## isolated neutral Li–C atom pair, screened-to-unscreened ratio of the internuclear potential, for the lowest state found
scalar-relativistic r2SCAN results
remark: not checked against measurements
screening function (0.25 Å apart): 0.329
screening function (0.3 Å apart): 0.267
screening function (0.35 Å apart): 0.216
screening function (0.4 Å apart): 0.175
screening function (0.45 Å apart): 0.143
screening function (0.5 Å apart): 0.118